| Compound | Space group | System | Theory | Remark | Result |
|---|---|---|---|---|---|
| first transition state in the aqueous cleavage of the Si-C bond of Si(OSiH3)2(OH)-CH3 (a cluster model of a low-k organosilicate) by F⁻ | - | 3 further explicit waters, etchant at 1 mol/L, associative path; at this point: Si-F forms | ωB97M-V/SMD//B3LYP-D4 | - | Wiberg bond order between the central Si and the leaving C 0.79; IAO partial charge of the central Si 1.80 e; IAO atomic charge on the departing C atom -0.92 e; Wiberg index for the partially formed Si-F bond 0.19 |
| wurtzite ZnO | - | nearest-neighbor N_O–Li_Zn pair, charge -1, C3v symmetry, local vibrational mode: the 3rd highest of 4, degenerate, in a phonon gap | r2SCAN | its lab check passed, but had no case like this | harmonic vibrational wavenumber 338 cm-1; harmonic wavenumber after ¹⁴N → ¹⁵N isotopic substitution at the defect N atom 333 cm-1; harmonic vibrational frequency with ¹⁸O substituted for ¹⁶O at an O site 1.93 Å from the defect Li atom 332 cm-1 |
| the gas-phase reaction CoCp(CO)2 + Si(OH)4 → Co(OSi(OH)3)(CO)2 + CpH | - | second reactant: a molecular model of a silanol, in a model with no Si-H; surface modeled: silica | ωB97M-V//ωB97X-D3(BJ) | not checked against measurements; the saddle lies below the separated products | ΔH‡ (298 K, triplet path, vs. separated reactants) 77.9 kJ/mol |
| MoOCl₄* dissociation to MoOCl₃* + Cl* on Si/Mo(110) with 10.7 Si atoms/nm² | - | 1.12 nm² cell | RPBE//rev-vdW-DF2 | the clean surface's value is doubtful | change in apparent activation energy relative to the clean surface, both measured from the gas phase 2.85 eV |
| bare Ru(0001) | - | reaction [C3H8N]* + HfCp(NMe2)3 → NMe2* + [C3H8N]Hf(C5H5)(NMe2)2* (HfCp(NMe2)3 = (cyclopentadienyl)tris(dimethylamido)hafnium) at a full inhibitor layer of trimethylamine (bound by NMe3 → C3H8N* + ½ H2; 3.2 per nm²), less one molecule per cell,, 1.57 nm² cell | optB88-vdW//r²SCAN+rVV10 | not checked against measurements; a product has no bond to the surface, and might desorb | reaction energy before product desorption, relative to the separated reactants -0.31 eV |
| diamond (C) | - | Mg_C, charge +1, spin 3/2, about Td symmetry, nucleus: C with 4 C at 1.52 to 1.55 Å, 2.31 Å from the atom with the most spin, mean of 12 alike | HSE06 | - | A_iso(¹³C) 9.20 MHz; ¹³C anisotropic hyperfine parameter b (A∥ = a + 2b) 1.94 MHz; local spin population from Voronoi analysis 0.041 electrons; s contribution to the site's PAW-sphere spin magnetisation 0.005 electrons; p-projected spin magnetization within the atom's PAW sphere 0.028 electrons |
| regular O atom near the a-HfO₂/a-In₃GaZn₂O₈ interface | - | 0.5 Å into the amorphous In3GaZn2O8 from interface 1, total charge +1, reaction: O-H → H on another O, sought towards the channel's middle | r²SCAN + harmonic transition-state theory | one path at one site in one model; only H's modes are counted; no tunnelling; not checked against measurements | KIE (k_H/k_D) of the reverse reaction at 125 °C 3.8; KIE (k_H/k_D) of the reverse reaction at 400 °C 2.4 |
| surface reaction Mo(HI)NI₂(ads) → MoNI₂(ads) + HI(ads) on Mo/N-terminated β-Mo₂N(001) | - | - | harmonic transition-state theory on r²SCAN+rVV10//rev-vdW-DF2 | the same calculation in rev-vdW-DF2 missed its lab check on barriers; a lower path, on which other bonds change too, may exist; only an estimate, as no saddle converged | log10(k_f/s⁻¹) at 200 °C 4.6; log10(k_f/s⁻¹) at 300 °C 6.0; log10(k_f/s⁻¹) at 400 °C 7.0; 300 °C reverse rate constant per site at unit coverages, log10(k/s⁻¹) 2.9 |
| [NiCl(OH)(H₂O)₄] (solvent: water) | - | octahedral, triplet | ωB97M-V/SMD//B3LYP-D4 with no outer waters | - | Ni-Cl bond order (Wiberg) 0.22; WBI of the Ni–O(hydroxide) bond 0.27; Ni–O(H2O) WBI 0.14 |
| reaction RuF₂(g) + e⁻ → RuF(g) + F⁻(g) | - | - | ωB97M-V//ωB97X-D3(BJ) | not checked against measurements | thermochemical reaction threshold ΔE(0 K) 1.70 eV |
| monoclinic HfO2 | P21/c | As on O's site, in its lowest form at each charge | HSE06 | not checked against measurements | minimum eigenvalue of the elastic dipole tensor P(q = -1), electron chemical potential at the VBM (positive for a defect that expands the host) -1.8 eV; middle eigenvalue of the elastic dipole tensor, charge state -1, E_F at the valence band maximum (positive for lattice expansion) 13.8 eV; maximum eigenvalue of the elastic dipole tensor P_ij for q = -1 and E_F = E_VBM (positive = expansive) 29.9 eV |
| quartz (SiO₂) | P3₂21, #154 | Pd_Si, net spin 2 μB at charge 0 and 1 μB at charge -1, in a metastable form at charge -1 | r2SCAN | the spin is unsure; a lower state was found; such energies were too low in their lab check | vertical PL energy, conduction band electron captured by the defect at q = 0 3.14 eV; optical ionization energy (vertical) for electron detrapping from charge -1 5.23 eV; vertical transition energy for radiative hole capture, initial charge state -1 1.37 eV; vertical absorption energy for exciting a valence band electron to the defect at charge 0 3.46 eV |
| HCN* dissociation to CN* + H* at the (0001) surface of cobalt | - | - | optB88-vdW//rev-vdW-DF2 | not checked against measurements | energy change of the surface reaction, each species adsorbed on its own 0.03 eV |
| interstitial oxygen near the interface between amorphous HfO₂ and the underlying amorphous InGaZnO₄ | - | 0.5 Å into the amorphous HfO2 from interface 1, bonded to 1 Hf + 1 O + 1 Zn at charge 0, bonded to 1 Hf + 1 In + 1 Zn at charge -2 | HISS | one site in one model; shallow levels aren't counted; includes a wider rearrangement of the stack; its depth differs with its charge | energetically favored charge state with the Fermi level at the top of the valence band of amorphous InGaZnO₄ 0.00 e; q at E_F = E_CBM of amorphous InGaZnO₄ -2 e |
| gaseous VO2Cl | - | name: chlorodioxovanadium | B2GP-PLYP-D3(BJ)//ωB97X-D3(BJ) | not checked against measurements | vertical first electron affinity 1.95 eV; EA_ad 2.41 eV |
| encounter complex for gas-phase conversion of Al(CH₃)₂Cl and SiH₂Cl₂ into Al(CH₃)Cl₂ and SiH₂ClCH₃ by ligand exchange | - | singlet | PBE0-D3(BJ)//ωB97X-D3(BJ) | not checked against measurements | enthalpy at 298 K with respect to the infinitely separated reactants -33.4 kJ/mol |
| the reaction Ti(N(CH3)2)2Cl2* → Ti(N(CH3)2)2Cl* + Cl* on Al-terminated γ-TiAl(110) | - | - | r²SCAN+rVV10//rev-vdW-DF2 | this method puts whole depositions too far uphill; the slab's lower magnetic state isn't used | energy change of the surface reaction, each species adsorbed on its own 0.30 eV |
| amorphous indium-gallium oxide (1:5 In:Ga) | - | Ga atom (with a share of the trapped electrons; neighbours O at 1.86, 1.88 and 1.91 Å; nearest metal Ga at 2.43 Å; 3.22 Å from the defect) at an O vacancy holding one H (charge -1; as H on metal; the missing O was bonded to 3 Ga; nearest metals Ga at 1.9 Å, Ga at 2.0 Å, Ga at 2.6 Å, Ga at 3.2 Å and Ga at 3.4 Å) | LAK ΔSCF on r²SCAN geometries | not checked against measurements; a learned potential made the glass; metals trap two of the electrons, and in HSE06 such forms are almost never as stable as charge +1; without the cell's charged background, about 0.2 eV higher per unit of positive charge | ΔE_B(Ga 2p) with respect to the pristine-film Ga average -0.85 eV |
| Ge(100)-2×1 with the dangling bond of every dimer atom saturated by one Cl | - | etch step (*Ge)2(*GeCl)GeCl + MeOH(g) → (*Ge)2(*GeCl)Ge(OCH3) + HCl(g) (MeOH replacing Cl), 1.28 nm² cell | r²SCAN+rVV10 | not checked against measurements | energy change on adsorption of the intact reactant (negative if bound) -0.40 eV; reaction energy from separated reactants to separated products 0.44 eV; energy of the adsorbed products relative to the separated reactants 0.17 eV; E_des of the gaseous product 0.26 eV |
| amorphous In-Ga-Zn oxide (In:Ga:Zn = 3:1:1) | - | In atom (bonded to 6 O; 2.55 Å from the defect) at an O vacancy holding two H (charge +2; as one H on metal and a hydroxyl; the missing O was bonded to 3 In; nearest metals In at 1.8 Å, In at 2.5 Å, In at 2.7 Å, Zn at 3.3 Å and In at 3.5 Å) | r2SCAN | such values missed their lab check, which had only other elements; a learned potential made the glass | ¹¹⁵In quadrupolar coupling constant C_Q 95 MHz; quadrupolar asymmetry 0.74 |
| (10-14) facet of CoCl₂ | - | reaction Co* + NH3(g) → Co(NH3)* at a top Co atom (originally bonded to 5 Cl), 1.49 nm² cell | r²SCAN+rVV10 | not checked against measurements | ligand uptake energy (negative = exothermic) -1.15 eV |
| zinc-blende GeSi | - | O_Ge, ordered model, neutral, O relaxed off the site, like an interstitial beside a vacancy | HSE06 (partly with r²SCAN force constants) + T-matrix and Boltzmann transport | the same calculation in r2SCAN missed its lab check; from a small supercell, whose images affect the defect strongly; the real, disordered material conducts heat much less well | defect concentration for a 10% reduction in lattice thermal conductivity at 300 K 1.3e+18 cm⁻³; defect concentration for a 50% reduction in lattice thermal conductivity at 300 K 2.1e+19 cm⁻³ |
| diamond cubic Si | Fd-3m | Tl on Si's site, charge -1, no free-carrier scattering | HSE06 (partly with r²SCAN force constants) + T-matrix and Boltzmann transport | the same calculation in r2SCAN missed its lab check on dopants that give free carriers; rough, as it's largely extrapolated to long waves | κ_lat(300 K) at a defect concentration of 1×10²¹ cm⁻³ 16.7 W/m-K |
| reaction NbH2Cp2* → NbHCp2* + H* on Si-terminated NbSi2(10-12) | - | - | optB88-vdW//rev-vdW-DF2 | this method puts whole depositions too far uphill | energy change of the surface reaction, each species adsorbed on its own -0.06 eV |
| gas-phase dissociation Hf(NMe2)3(OEt) → Hf(NMe2)3 + OEt | - | - | r²SCAN-D4//ωB97X-D3(BJ) | not checked against measurements; a structure keeps a stray imaginary mode | BDE at 0 K 5.02 eV |
| Mo₅Si₃ | I4/mcm, #140 | substitutional Cl (Cl_Mo) in the off-centre configuration, the 4b Mo site | RPBE + defect scattering theory | not checked against measurements | orientationally averaged specific residual resistivity (dilute limit) 57.6 μΩ cm per at.% |
| gas-phase dissociation OsMe⁻ → Os + CH3⁻ | - | - | ωB97M-V//ωB97X-D3(BJ) | not checked against measurements; a ground state's spin is unsure | energy change on dissociation at 0 K 3.31 eV |
| La,Ge-codoped polar orthorhombic (Pca2_1) ZrO₂ with La on 6.25% and Ge on 3.12% of the cation sites and compensating vacancies on 1.56% of the O sites | - | stress-free, one quasi-random Zr29La2GeO63 cell, uniform polarization reversal with oxygen crossing the cation planes, through Pbcm | r²SCAN+rVV10 | not checked against measurements | polarization switching barrier 126.7 meV per formula unit; energy of the switched state relative to the initial state, with the dopant sites unchanged 13.6 meV per formula unit; P_s = ΔP/2 along the c axis 73.0 μC cm⁻² |
| elementary step CH₃CH(CH₃)NCCH₂* → CH₃CH(CH₃)N* + CH₂C* on NiAl(110) with mixed Al/Ni termination | - | - | r²SCAN+rVV10//rev-vdW-DF2 | the same calculation in rev-vdW-DF2 missed its lab check | activation barrier relative to the adsorbed reactant 1.01 eV; apparent activation barrier, referenced to the gas-phase reactant -1.12 eV |
| Au | Fm-3m, #225 | Se substituting for Au at an intrinsic stacking fault (ISF) on (111) | RPBE on r²SCAN geometries | not checked against measurements; a lower structure may be missing | E_seg at the site nearest the fault plane, negative for binding -0.085 eV |
| oxygen vacancy in amorphous indium–gallium oxide (In:Ga atomic ratio 1:2) | - | Fermi level at the conduction band minimum, against ½O2 | r2SCAN | a learned potential made the glass; not checked against measurements; some of its traps are shallow in r2SCAN, and may ionise in a larger cell | standard deviation of the defect formation energy across sites (q = 0) 0.38 eV |
| h-BN | P6₃/mmc, #194 | Br_N | r²SCAN+rVV10 | - | Bader charge on Br for defect charge state q = +2 -0.58 e; Bader charge on Br for defect charge state q = +1 -0.56 e; Bader charge on Br for defect charge state q = 0 -0.53 e; Bader charge on Br for defect charge state q = -2 -0.60 e |